Calculated properties

compound	space group	case	functional	result
MgCd6S3Se4	R3m	-	PET-OMAD-S (machine-learned potential)	shear modulus (Hill average) 33.62 GPa; Young's modulus (Hill average) 87.20 GPa; elastic constant C11 114.0 GPa; elastic constant C12 48.18 GPa; elastic constant C13 51.95 GPa; elastic constant C33 111.7 GPa
Pb2BO3Br	P321	-	MACE-MPA-0 (machine-learned potential)	shear modulus (Hill average) 14.07 GPa; Young's modulus (Hill average) 36.65 GPa; elastic constant C11 68.14 GPa; elastic constant C12 38.89 GPa; elastic constant C13 12.93 GPa; elastic constant C33 37.34 GPa
trigonal Al4B2P5Sb	P3m1, No. 156	-	PET-OMat-S (machine-learned potential)	shear modulus (Hill average) 36.98 GPa; Young's modulus (Hill average) 96.66 GPa; elastic constant C11 123.3 GPa; elastic constant C12 46.64 GPa; elastic constant C13 60.77 GPa; elastic constant C33 189.5 GPa
rhombohedral Ti6NO	R-3, No. 148	-	SevenNet-l3i5 (machine-learned potential)	shear modulus (Hill average) 47.96 GPa; Young's modulus (Hill average) 125.2 GPa; elastic constant C11 151.0 GPa; elastic constant C12 71.30 GPa; elastic constant C13 78.92 GPa; elastic constant C33 221.2 GPa
tetragonal Y2CoPt	P4/mmm, No. 123	-	SevenNet-l3i5 (machine-learned potential)	shear modulus (Hill average) 15.42 GPa; Young's modulus (Hill average) 43.81 GPa; elastic constant C11 133.4 GPa; elastic constant C12 63.90 GPa; elastic constant C13 73.13 GPa; elastic constant C33 144.7 GPa
triclinic Cu2HgSiS2TeSe	P1, No. 1	-	PET-OMAD-S (machine-learned potential)	shear modulus (Hill average) 24.92 GPa; Young's modulus (Hill average) 66.51 GPa; Poisson's ratio (Hill average) 0.335; longitudinal speed of sound in a polycrystal 4.069 km/s; transverse speed of sound in a polycrystal 2.029 km/s; elastic Debye temperature 243.8 K
rhombohedral Cs2O	R-3m, No. 166	at the lattice parameters of Rb2O	SevenNet-0 (machine-learned potential)	shear modulus (Hill average) 5.23 GPa; Young's modulus (Hill average) 14.10 GPa; elastic constant C11 30.58 GPa; elastic constant C12 11.09 GPa; elastic constant C13 9.66 GPa; elastic constant C33 20.46 GPa
rhombohedral Mg3Be4S3Te4	R3m, No. 160	-	PET-OMat-S (machine-learned potential)	shear modulus (Hill average) 16.64 GPa; Young's modulus (Hill average) 44.98 GPa; elastic constant C11 73.68 GPa; elastic constant C12 39.40 GPa; elastic constant C13 28.45 GPa; elastic constant C33 120.2 GPa